Computed values

With MACE-MPA-0 (machine-learned potential), we obtain for Ba₂C₃ (Pnnm, no. 58) (remark: doubtful) a bulk elastic modulus of 39 GPa.
Calculations on La9Ru2Sn3 (P-3m1) with PET-OMat-S (machine-learned potential) yield a bulk elastic modulus of 38 GPa.
Calculations on Sc5Ag4Sn (P4/mmm) with MACE-MPA-0 (machine-learned potential) yield a bulk elastic modulus of 64 GPa.
Calculations on ZnMnIn₂F₆ (Fm3̄m, no. 225) with r²SCAN yield a bulk elastic modulus of 80 GPa.
Calculations on Ru2Ga2Ge (P-3m1) with MACE-MPA-0 (machine-learned potential) yield a bulk elastic modulus of 135 GPa.
Calculations on Pt₂Nb (Fd3̄m, no. 227) with vdW-DF yield a bulk elastic modulus of 216 GPa.
With PET-OMat-S (machine-learned potential), we obtain for Zr4CuZnGa2 (R-3m) a bulk elastic modulus of 109 GPa.
With GGA-PBEsol, we obtain for CsSmSe₂ (R3̄m, no. 166) a bulk elastic modulus of 33 GPa.
With GGA-PBEsol, we obtain for Pt₃Al₃Ti₂ (R3̄m, no. 166) a bulk elastic modulus of 168 GPa.
Calculations on LiYbSe2 (R-3m) with GGA-PBEsol yield a bulk elastic modulus of 48 GPa.
With GGA-PBEsol, we obtain for CuAg4 (Immm) a bulk elastic modulus of 126 GPa.
Calculations on Cs₂I₃BrF₂ (I4mm, no. 107) with N12 yield a bulk elastic modulus of 10 GPa.
Calculations on RhCuRb₂F₆ (Fm3̄m, no. 225) with PET-MAD-S 1.6+D3(BJ) (machine-learned potential) yield a bulk elastic modulus of 74 GPa.
Calculations on InHBr₂ (I4/mcm, no. 140) with SG4 (remark: doubtful: it relaxed to a cell whose proportions differ from the given one's by over 8%) yield a bulk elastic modulus of 16 GPa.
With r²SCAN, we obtain for TlMoO₄ (Cmmm, no. 65) a bulk elastic modulus of 175 GPa.
With rev-vdW-DF2, we obtain for HgZnTe₂ (P2₁/m, no. 11) a bulk elastic modulus of 21 GPa.
Calculations on Au₂Li₇ (P3̄1m, no. 162) with GGA-PBEsol yield a bulk elastic modulus of 30 GPa.
Calculations on Al₂Ru₃B₂ (Cmmm, no. 65) with GGA-PBEsol yield a bulk elastic modulus of 250 GPa.
Calculations on Ni₆PdFe₅ (Cmmm, no. 65) with EAM (force field) yield a bulk elastic modulus of 143 GPa.
Calculations on TaRb₂Br₆ (Fm3̄m, no. 225) with SevenNet-l3i5 (machine-learned potential) yield a bulk elastic modulus of 10 GPa.
With LDA, we obtain for Au₂PtIn₃ (P4/mmm, no. 123) a bulk elastic modulus of 132 GPa.
With PET-MAD-S 1.6 (machine-learned potential), we obtain for Ge₂SnS₃ (P3̄m1, no. 164) a bulk elastic modulus of 57 GPa.
With SOGGA, we obtain for Al₅RhZr (P4/mmm, no. 123) a bulk elastic modulus of 124 GPa.
With PET-OMat-S+D3(BJ) (machine-learned potential), we obtain for In₃As₂Sb (P31m, no. 157) a bulk elastic modulus of 50 GPa.